First-principles data

| Compound | Symmetry | System | Method | Remark | Result |
|---|---|---|---|---|---|
| In4Al2AsP5 | P3m1 | - | r²SCAN | - | lowest optical phonon frequency at Γ (imaginary shown as negative) 35.95 cm^-1 |
| La3AuN3 | P4/mmm | - | PBEsol | - | elastic stiffness constant C33 308.7 GPa; elastic stiffness constant C44 54.97 GPa; Poisson's ratio (Hill) 0.280; longitudinal acoustic velocity (polycrystalline average) 5.028 km s⁻¹; polycrystalline shear wave velocity 2.781 km s⁻¹; ΘD (elastic) 352.6 K |
| Hf2NbInC | P4/mmm | - | HSE06 | - | volume per atom 17.6 Å3/atom |
| SrLaYAg | P4mm | - | PET-OMat-S (machine-learned potential) | - | incompressibility 25 GPa |
| YNi3Cu2 | P6/mmm | -0.75% biaxial strain in the (0001) plane | PBEsol | - | calculated energy band gap 0.00 eV |
| V2Pd | P4/nmm | - | PET-OMat-S (machine-learned potential) | without LO-TO splitting | highest phonon wavenumber at q = 0 (without LO–TO splitting) 307 cm^-1 |
| Ni2AgSn | Cmcm | - | PBEsol | - | lowest optical phonon frequency at Γ (imaginary shown as negative) 53.05 cm^-1; λep 0.310; mean free path of electrons at 300 K 8.306 nm |
| CuHg2BS4 | I-4 | - | PET-OMat-S (machine-learned potential) | without LO-TO splitting | highest phonon wavenumber at q = 0 (without LO–TO splitting) 586 cm^-1 |